Calculated properties

HSE06@PBE run on antifluorite K₂SnCl₆, (001) biaxial strain, ε = -1% finished: computed VBM–CBM gap = 3.71 eV
revPBE0 run on Ac₂HfN₂O₂ in #139 finished: reflectance R at λ = 589 nm = 16.74 %, real refractive index (589 nm) = 2.385, absorption index k at 589 nm = 0.000, real refractive index (193 nm) = 2.531, absorption index k at 193 nm = 1.268